DFT results

With DFT-r2SCAN, we obtain for a Ga atom (bonded to 5 O; 3.98 Å from the defect) at interstitial H (charge -1; as H on metal; nearest metals Zn at 1.6 Å, In at 1.9 Å, Zn at 2.6 Å, Ga at 3.0 Å and In at 3.3 Å) in am-InGaZnO4 (remark: not checked against measurements; a learned potential made the glass; usually not the lowest form at this charge; without the cell's charged background, about 0.2 eV higher per unit of positive charge; with the core hole its sign may differ) an initial-state Ga 1s binding energy relative to the average for gallium in the defect-free film of -0.18 eV and a Ga 1s binding energy shift in the initial-state approximation, relative to the same atom without the defect of 0.14 eV.